Compound, Space group, Functional, Formation energy [eV/atom]
ordered PtNiGe0.5Si1.5, Pm, revPBE, -0.46
CuFe7C2, P4/mmm, DFT (LDA), 0.15